{"formula": "Sn7S2Se5", "sg": "C2/m", "case": "(110) surface, 8.1 Å film", "xc": "PBE", "remark": "doubtful: it includes the strain energy of another functional's geometry", "surface energy σ [J/m2]": 0.19}
{"formula": "4H-Ag", "sg": "P63/mmc", "case": "(0001) face, 12.1 Å film", "xc": "PBE", "surface energy σ [J/m2]": 0.72, "experiment": "Ag (phase not stated): mean surface energy = 1.12 J/m² (at melting point)"}
{"formula": "L12 TiPd3", "sg": "Pm-3m", "case": "(111) face, 6.7 Å film", "xc": "MACE-MPA-0 (machine-learned potential)", "surface energy σ [J/m2]": 1.60}
{"formula": "ordered Cd0.2Zn0.8Se", "sg": "I-4m2", "case": "(100) face, 8.1 Å film", "xc": "PBEsol", "surface energy σ [J/m2]": 0.38}